Simulation summary

PBE run on CuIn₅O₈ [F4̄3m] finished: energy of formation = -1.35 eV/atom
PBEsol run on TaNbVN₃ [P3m1] (remark: doubtful: it includes the strain energy of another functional's geometry) finished: energy of formation = -1.29 eV/atom
PBE run on Fe7Ga5BSi2 [Pmma] finished: energy of formation = -0.16 eV/atom
PET-MAD-S 1.6 (machine-learned potential) run on Ti2WMoAl12 [I4/mmm] finished: energy of formation = -0.36 eV/atom
SCAN run on In₄PSb₃ [Pmm2] (remark: doubtful: it includes the strain energy of another functional's geometry) finished: energy of formation = -0.19 eV/atom
PBE+U run on TlFeSi₂O₆ [C222] finished: energy of formation = -2.33 eV/atom
PBE run on Sr₂TiRuO₆ [I4/m] finished: energy of formation = -2.48 eV/atom
MACE-MPA-0 (machine-learned potential) run on TaSi5C3Ge3 [P3m1] (remark: doubtful: it includes the strain energy of another functional's geometry) finished: energy of formation = 0.16 eV/atom
PBE+D3(BJ) run on Pd₃Bi₂AlBr₂ [I4̄m2] finished: energy of formation = -0.46 eV/atom
PBE run on TlS [I4/mcm] finished: energy of formation = -0.09 eV/atom
LDA run on ScB2N3 [Cm] finished: energy of formation = -1.36 eV/atom
PBE run on Cd₂Zn₃S₃Se₂ [R3m] finished: energy of formation = -0.67 eV/atom
optB88-vdW run on CdZnSn₄O₁₀ [Amm2] (remark: doubtful: it includes the strain energy of another functional's geometry) finished: energy of formation = -1.72 eV/atom
PET-MAD-S 1.6+D3(BJ) (machine-learned potential) run on SnS₂ [I4̄2d] finished: energy of formation = -0.50 eV/atom; vs expt.: SnS2 (P-3m1): formation enthalpy = -167 kJ/mol, or -0.577 eV/atom (298 K)
PBE run on CdBeSeTe [Pmm2] finished: energy of formation = -0.46 eV/atom
MACE-MPA-0 (machine-learned potential) run on MoWCo₄ [F4̄3m] finished: energy of formation = 0.03 eV/atom